First-principles data

Q: What does DFT-LDA give for monoclinic C1 N2 Ti2 V1 [C2/m]?
A: The DOS near EF (about ±0.4 eV) is 0.426 states/eV per atom.

Task: estimate the Stillinger-Weber (force field) result for trigonal Cd1 S1 Se1 Zn1 [P3m1].
Answer: min. optical phonon freq. at Γ (imag. as negative) 56.64 1/cm

Task: estimate the PET-OMAD-S (machine-learned potential) result for tetragonal Ga1 In2 P1 Sb2 [I-4m2].
Answer: B0 50 GPa

Task: estimate the MS2 result for monoclinic Ge1 Si1 W1 [Cm] (uniaxial strain ∥ [010]: -4.5%).
Answer: DOS near EF (about ±0.4 eV) 0.217 states/eV per atom

Task: estimate the DFT-LDA result for rhombohedral Hg-Cd compound HgCd [R-3m].
Answer: V/N 21.3 Å³/atom

Q: What does DFT (PBE) give for rhombohedral Li2TaVO6 (lithium tantalum vanadium oxide) [R3]?
A: The min. optical phonon freq. at Γ (imag. as negative) is 150.2 1/cm.

Task: estimate the WC result for trigonal ZrTa3Nb4N8 (zirconium tantalum niobium nitride) [P3m1] (biaxially strained by +0.75% in the (0001) plane).
Answer: DOS near EF (about ±0.4 eV) 0.247 states/eV per atom

Q: What does DFT (PBE) give for TiNbRu2 [Pmma] (-2% biaxial strain in the (001) plane)?
A: The first-shell Ru bond distance (max.) is 3.084 Å and the out-of-plane strain normal to (001) is 2.099 %.

Task: estimate the GFN1-xTB (tight binding) result for SiGe [Pmma].
Answer: min. optical phonon freq. at Γ (imag. as negative) 82.79 1/cm

Q: What does MACE-MPA-0 (machine-learned potential) give for rhombohedral Ge1 O1 [R-3m] (at the lattice parameters of NiO)?
A: The C11 is -18.42 GPa, the C12 is 171.0 GPa and the C44 is -37.18 GPa.

Task: estimate the PET-OMat-S (machine-learned potential) result for tetragonal Bi [P4/nmm] (under 3 GPa pressure).
Answer: min. optical phonon freq. at Γ (imag. as negative) 57.84 1/cm

Q: What does DFT (PBEsol) give for CuInW2O8 [C2/c] (+1.2% biaxial strain in the (100) plane) (remark: doubtful)?
A: The effective mass of electrons is 1.57 m0.